First-principles data

Crystal	Symmetry	System	Functional	Result
Ni$_{3}$Sn$_{4}$	C2/m, #12	+1% biaxial strain parallel to (001), zero out-of-plane strain	DFT (PBEsol)	density of states within about 0.2 eV of the Fermi level 0.424 states/eV per atom; energy relative to the unstrained cell 2.685 meV/atom; mean in-plane stress, positive in tension 2.473 GPa
Pt3NiSi4	Pm	-	DFT-LDA	density of states within about 0.2 eV of the Fermi level 0.259 states/eV per atom